Calculated properties

* largely disordered MoTl–amorphous HfO$_{2}$ interface, with 4.5 O/nm² at the interface: DFT (r2SCAN) (remark: a learned potential made the glass; this method failed its lab check) effective work function 4.541 eV
* crystalline W$_{3}$VN$_{4}$–amorphous HfO$_{2}$ interface, with 2 O/nm² at the interface: DFT (r2SCAN) (remark: a learned potential made the glass; this method failed its lab check) effective work function 4.315 eV
* crystalline Ir3Hf on amorphous Al2O3 with 4.5 O/nm² between them: DFT (r2SCAN) (remark: a learned potential made the glass; this method failed its lab check) effective work function 4.940 eV
* Ti$_{3}$Nb–amorphous Al$_{2}$O$_{3}$ interface: DFT (r2SCAN) (remark: a learned potential made the glass; this method failed a lab check: effective work function on HfO₂) effective work function 3.753 eV